r2SCAN meta-GGA gives cristobalite-like GeSe2 (I-42d) a VBM shift per unit temperature at 300 K excluding lattice expansion of 0.25 meV/K, a zero-point shift ΔE_VBM without lattice expansion of 36 meV and a valence band edge shift at 300 K (fixed lattice) of 93 meV.
r2SCAN meta-GGA gives tetragonal Cu1 O1 Se1 Y1 (P4/nmm) a temperature derivative of the conduction band minimum energy at 300 K without thermal expansion of 0.00 meV/K, a zero-point shift ΔE_CBM excluding lattice expansion of -44 meV and an electron–phonon renormalisation of the conduction band minimum at 300 K with fixed lattice parameters of -35 meV.